At the r2SCAN+rVV10 level, Nb2NiSe2S4 (space group C2/m) shows an electrons per atom (filled shells, Ni 3d) of 8.7, a band centre from the Fermi level (filled shells, Ni 3d) of -2.16 eV, an electrons per atom (filled shells, Nb 4d) of 4.0, an electrons per atom (filled shells, Se 4p) of 4.3, a band centre from the Fermi level (filled shells, Se 4p) of -2.86 eV and an electrons per atom (filled shells, S 3p) of 4.4.
At the r2SCAN+U level, PuNbO4 (space group C2/c) shows a volume of 13.2 Å³ per atom.